Task: estimate the PET-OMAD-S (machine-learned potential) result for a Pb_In center (site 1 of 3) in ordered In0.6Al0.4As0.8Sb0.2 (space group P1, #1) (1 out of 9).
Answer: substitutional energy 1.06 eV

Q: What does LDA give for a freestanding sheet of Fe2PCl (space group P4mm, #99) (number of layers: 1) (remark: doubtful)?
A: The cleavage energy Ecl is 0.43 J/m2.

Q: What does GGA-PBEsol give for a (001)-oriented surface of Ge (12.8 Å film with H-terminated surfaces)?
A: The ionisation energy is 4.55 eV.

Task: estimate the GGA-PBE result for a (11-20)-oriented surface of B2AlP2As (space group P3m1, #156) (film 7.0 angstroms in thickness).
Answer: mean NN distance 2.019 Å, height difference between the highest and lowest nuclei in the film 6.218 Å and separation of the closest pair of atoms 1.906 Å

Task: estimate the r²SCAN result for a neutral V_Ta center (12-fold site) in Ta5As4 (space group I4/m, #87) (27-atom cell, As-rich growth conditions) (remark: doubtful: it includes the strain energy of another functional's geometry).
Answer: defect formation energy 1.79 eV

Task: estimate the GGA-PBE result for a (110)-oriented surface of rock salt SrTe (film 11.7 angstroms in thickness) (remark: doubtful: it includes the strain energy of another functional's geometry).
Answer: surface energy γ 0.57 J/m2

Task: estimate the GGA-PBE result for a freestanding sheet of 2H-WTe2 (2 monolayers).
Answer: EA 3.68 eV

Q: What does GGA-PBEsol give for a (11-20)-oriented surface of ordered Mg0.5Zn0.5Te (space group P3m1, #156) (film 6.6 angstroms in thickness)?
A: The mean NN distance is 2.633 Å, the height difference between the highest and lowest nuclei in the film is 4.900 Å and the separation of the closest pair of atoms is 2.563 Å.

Q: What does rev-vdW-DF2 give for a freestanding sheet of Cr4S3OBr4 (remark: doubtful: it includes the strain energy of another functional's geometry)?
A: The mixing energy relative to isostructural CrSBr and CrOBr sheets is 70.16 meV per atom.

Q: What does HSE06@PBE give for a (110)-oriented surface of CdTe (film 4.6 angstroms in thickness)?
A: The EA is 3.06 eV.
When CdTe (F-43m) is measured, the electron affinity is 4.28 eV (p-type).

Q: What does GGA-PBEsol give for ordered Pb2AlTa0.5Nb0.5O6 (space group I4/mmm, #139)?
A: The volume per atom is 12.1 Å³/atom.

Task: estimate the MACE-MPA-0 (machine-learned potential) result for ordered In0.25Ga0.5Al0.25P (space group Pm, #6).
Answer: volume per atom 22.3 Å³/atom

Task: estimate the WC result for a neutral V_Lu center (7-fold site) in LuAlO3 (space group Cm, #8) (supercell size: 30 atoms, reference: pure elements) (remark: doubtful: it includes the strain energy of another functional's geometry).
Answer: defect formation energy 12.24 eV

Task: estimate the MACE-MPA-0 (machine-learned potential) result for ordered Sr2ScTa0.5Nb0.5O6 (space group I4/mmm, #139).
Answer: maximum zone-centre phonon frequency ω_max of the modelled cell 834.6 1/cm

Task: estimate the GGA-PBEsol result for a (110)-oriented surface of fcc Li (film 7.6 angstroms in thickness).
Answer: workfunction 3.00 eV
Experiment gives Li (Im-3m) a work function of 2.93 eV (polycrystal, field emission).

Q: What does r²SCAN give for a neutral V_Ga center in GaSb (space group P3m1, #156) (36 atoms per supercell)?
A: The average outward displacement of the defect's nearest neighbors is -0.213 Å and the largest host-atom relaxation distance is 0.322 Å.